Computed values

According to rev-vdW-DF2, Sb in place of one Ti atom in the top plane of the Si/Ti-terminated C54-TiSi2(131) surface (axes a < b < c) (remark: metastable, as the impurity lies lower away from the site) has a vertical offset of Sb above the highest atoms of the clean substrate of 0.11 angstrom, an off-center displacement of Sb of 0.19 angstrom, a closest antimony–silicon contact distance of 2.78 angstrom, a closest antimony–titanium contact distance of 3.23 angstrom, a Bader charge of the antimony atom of 0.01 e and a largest shift in a host atom's position of 0.34 angstrom.